{"formula": "Ru substituting for one Al atom in the top layer of Al/Co-terminated CoAl(110)", "xc": "r²SCAN+rVV10 on rescaled rev-vdW-DF2 geometries", "remark": "the same calculation in rev-vdW-DF2 missed its lab check on pure metals; the slab may have a lower magnetic state; magnetic, but relaxed without spin", "formation energy of substitutional Ru on the Al site (referenced to the elemental solids) [eV]": 2.31}
{"formula": "loss of Cl⁻ from TaCl2Br on gas-phase electron attachment to leave neutral TaClBr", "xc": "B2GP-PLYP-D3(BJ)//ωB97X-D3(BJ)", "remark": "not checked against measurements; a ground state's spin is unsure", "thermodynamic threshold energy at 0 K [eV]": 1.25}